{"compound": "Al3InAs2Sb2", "space_group": "P3m1, #156", "method": "DFT (PBEsol)", "remark": "without LO-TO splitting", "highest phonon wavenumber at q = 0 (without LO–TO splitting) [cm-1]": 339}
{"compound": "3R graphite (C)", "system": "P on a lattice site, sublattice concentration 1/50", "method": "rVV10", "theoretical ε(lowest unoccupied) − ε(highest occupied) [eV]": 0.000}
{"compound": "Ti2As", "space_group": "P31m, #157", "system": "neutral Ti vacancy (12-fold site), As-rich case, periodic cell with 54 atoms", "method": "HSE06 hybrid DFT", "remark": "doubtful: it includes the strain energy of another functional's geometry", "formation energy E_f [eV]": -1.0}
{"compound": "Y3O", "space_group": "P6_322, #182", "system": "neutral interstitial O, 24-atom supercell", "method": "r2SCAN meta-GGA", "largest displacement of a host atom [Å]": 0.060}
{"compound": "WLaN2", "space_group": "C2/m, #12", "method": "DFT-LDA", "DOS near E_F (about ±0.4 eV) [states/eV per atom]": 0.336}
{"compound": "PbZnYb", "space_group": "P6_3mc, #186", "system": "(10-10)-oriented surface, 4.1 Å slab", "method": "GAM", "workfunction [eV]": 3.4}
{"compound": "Rh2TaHf3", "space_group": "P4/mmm, #123", "system": "(110)-oriented surface, 9.2 Å slab", "method": "optB88-vdW", "DOS near E_F (about ±0.2 eV) [states/eV per atom]": 0.791}
{"compound": "Sn2Co", "space_group": "I4/mcm, #140", "system": "Ti incorporated on the Co sublattice, sublattice concentration 1/8", "method": "AM05", "DOS near E_F (about ±0.4 eV) [states/eV per atom]": 0.627}
{"compound": "BaCuZn2", "space_group": "R-3m", "system": "neutral C interstitial, 32-atom cell, from the pure elements", "method": "r2SCAN meta-GGA", "formation energy E_f [eV]": 1.8}
{"compound": "TlHgF6", "space_group": "P-1, #2", "system": "nanosheet, 2 layers thick", "method": "r2SCAN+D3(BJ)", "remark": "doubtful: the average over energy may be far from the value at the Fermi level itself, and can even change the other way", "DOS near E_F (about ±0.2 eV) [states/eV per atom]": 0.574}
{"compound": "Co2RhNb2", "space_group": "P4/mbm, #127", "system": "(100)-oriented surface, 6.7 Å slab", "method": "r2SCAN meta-GGA", "nearest-neighbor distance averaged over all atoms [Å]": 2.457, "geometric slab thickness excluding atomic radii [Å]": 5.273, "shortest nearest-neighbor distance [Å]": 2.379}
{"compound": "NbTi", "space_group": "Pm-3m, #221", "system": "(110)-oriented surface, 4.6 Å slab", "method": "HSE06 hybrid DFT", "DOS near E_F (about ±0.2 eV) [states/eV per atom]": 1.112}
{"compound": "Sn4ZrS10", "space_group": "C2/m, #12", "method": "PET-OMAD-S+D3(BJ) (machine-learned potential)", "formation energy from the elements [eV per atom]": -0.8}
{"compound": "Sn4PbHgTeSSe4", "space_group": "Cmmm, #65", "method": "r2SCAN-L", "remark": "doubtful: it includes the strain energy of another functional's geometry", "formation energy from the elements [eV per atom]": -0.4}
{"compound": "Au8Ni4Ba", "space_group": "I4/mmm, #139", "method": "r2SCAN meta-GGA", "DOS near E_F (about ±0.4 eV) [states/eV per atom]": 0.769}
{"compound": "Bi2OS2", "space_group": "Cmme", "system": "Te substituting for S (4-fold site), 1 in 12", "method": "r2SCAN+D3(BJ)", "a-axis lattice constant [Å]": 5.606, "lattice parameter b [Å]": 5.622, "c [Å]": 14.18, "relative change in volume per atom [%]": 3.221}